Computed values

Compound  Space group  System  Functional  Remark  Result
Ca2La4PdPt5  I4/mmm, tetragonal  -  PBEsol  -  bulk modulus 81 GPa
Al2N2NbTi3  P3m1, trigonal  -  HSE06  -  calculated band gap 0.0 eV
MoNV  P31m, trigonal  -  r2SCAN  -  volume 11 Å³ per atom
HfO8TiZr2  P-42m, tetragonal  +0.5% (100) biaxial strain  optPBE-vdW  -  volume 11 Å³ per atom
Fe2O7Sb2  C2/m, monoclinic  cell parameters taken from Fe2As2O7  PBEsol  doubtful  mean distance to the nearest neighbour 1.901 Å; mean distance from the Sb site to its 4 nearest neighbours 1.898 Å
ordered Cu3Sn0.5Ge0.5  P-6m2, hexagonal  -  r2SCAN-L  -  density of states within about 0.2 eV of the Fermi level 0.277 states/eV per atom
LiFeHf2O6  R3  -  vdW-DF-cx+U  doubtful  hole mass (harmonic mean over directions) 2.091 m_e
GaPbTi4  P-6m2, hexagonal  -  LAK  doubtful: it includes the strain energy of another functional's geometry  energy of formation -0.1 eV per atom
HfMgZn4  P6/mmm, hexagonal  -  r2SCAN  -  resistivity times mean free path, ρλ (along c) 13.03 10⁻¹⁶ Ω m²
GaInNAs  Pmn21  -1% biaxial strain in the (001) plane  r2SCAN+SOC  -  volume 19 Å³ per atom
Ag4In  I4/m, tetragonal  -  PET-OMAD-S (machine-learned potential)  -  energy of formation 0.0 eV per atom
CsRb3Pd2Te4  C2  -  optB88-vdW  -  hole mass (harmonic mean over directions) 0.599 m_e
Pb5Se4Te  R3m  -  PBEsol  without LO-TO splitting  top optical phonon 159 cm⁻¹
AlOSc3  Pmmm, orthorhombic  -  PBEsol  -  resistivity at 300 K 27 μΩ cm
IrNb6Ni  Pm-3, cubic  -  r2SCAN  -  energy of formation -0.3 eV per atom
BaC4CaN4S4  C2, monoclinic  -  PBEsol  -  mean electron mass 1.52 electron masses
AsCu4Pd  F-43m, cubic  -  r2SCAN  -  density of states within about 0.2 eV of the Fermi level 0.413 states/eV per atom
Al2AsCuSe2  I-4m2, tetragonal  -  MS2  -  calculated band gap 1.1 eV
In6AsSb5  Pmm2  -  r2SCAN  -  lowest optical phonon at the zone centre (negative if imaginary) 33.59 cm⁻¹; mean lattice thermal conductivity at 300 K 10.97 W/(m K); mean lattice thermal conductivity at 300 K with a single isotope of each element 11.01 W/(m K)
D022 Ni3V  I4/mmm, tetragonal  +1.6% [001] uniaxial strain, lateral dimensions fixed  HSE06  -  lowest optical phonon at the zone centre (negative if imaginary) 190.6 cm⁻¹
ordered Cs0.5Li0.5S  Imm2, orthorhombic  -  HSE06  -  calculated band gap 2.8 eV
hexagonal CoGeMn  P63/mmc, hexagonal  +2.4% (10-10) biaxial strain  PBEsol  without LO-TO splitting  top optical phonon 299 cm⁻¹
Y2Pt3RhAl2  P3m1  -  PBEsol  -  lowest optical phonon at the zone centre (negative if imaginary) 66.93 cm⁻¹; resistivity from phonons at 300 K (in the basal plane) 18.53 μΩ cm; resistivity from phonons at 300 K (along c) 25.04 μΩ cm; electron-phonon coupling constant λ 0.311; electrons' mean free path at 300 K 7.814 nm
YHfPdCu  F-43m  -  r2SCAN  -  energy of formation -0.4 eV per atom
MgZrIrIn  F-43m  -  CAM-B3LYP  -  volume 18 Å³ per atom
AgBiPb  P63mc, hexagonal  -  PBEsol  -  volume 27 Å³ per atom
Au2CS3  P21/m, monoclinic  -  optB88-vdW  -  volume 21 Å³ per atom
Ca2EuZn2  Cmmm, orthorhombic  -  SOGGA  -  density of states within about 0.2 eV of the Fermi level 1.161 states/eV per atom; spin polarisation near the Fermi level 21.72 %; largest spin moment on one atom 6.675 μB
AlIn2N5Y2  R-3m, rhombohedral  -  r2SCAN  without LO-TO splitting  top optical phonon 643 cm⁻¹
B2KNbO6  R-3, rhombohedral  -  r2SCAN  -  lattice constant a 5.072 Å; lattice constant c 16.87 Å; density 3.308 g/cm³; mean distance to the nearest neighbour 1.575 Å
Bi4SSeTe4  Pm, monoclinic  -  r2SCAN+D3(BJ)  -  density 7.501 g/cm³; mean distance to the nearest neighbour 2.972 Å; lattice constant a 7.434 Å; lattice constant b 4.294 Å; lattice constant c 10.40 Å; β of the conventional cell 103.7 °
Ga2S2Se  Cc, monoclinic  -  r2SCAN+SOC  -  calculated band gap 2.2 eV